Simulation summary

Compound; Case; Theory; Remark; E_B(Al 2p3/2) − E_B(Al 2p3/2, Al bonded to 3 C in gaseous AlMe3) [eV]
hydroxylated α-Al2O3(0001), with 15.3 bridging OH per nm²; "Al atom (in C2H6AlO3; bonded to 2 C and O, and to 2 O of the surface) of the adsorbed product of the step O-AlMe2* + O3 → O-AlMe(CH2-OOOH)* (earlier: AlMe3 monomer binds at O-H and loses Me as CH4), coverage 0.73 per nm²"; HSE06 ΔSCF on r²SCAN+rVV10 geometries; "not checked against measurements; the product may have lower forms"; -2.08